{"compound": "hexagonal ordered Sn0.5Ge0.5", "space_group": "P63mc, #186", "system": "-1.6% uniaxial strain parallel to [11-20]", "method": "DFT-PBE", "average lateral strain [%]": 0.368}